{"compound": "La3PN5", "space_group": "No. 140", "method": "HSE06", "computed band gap E_g [eV]": 0.00}
{"compound": "SrNi2GeN", "space_group": "Cmcm", "method": "r2SCAN", "elastic stiffness C11 [GPa]": 167, "elastic stiffness C12 [GPa]": 61.5, "elastic stiffness C13 [GPa]": 95.0, "elastic stiffness C22 [GPa]": 216, "elastic stiffness C23 [GPa]": 60.0, "elastic stiffness C33 [GPa]": 197}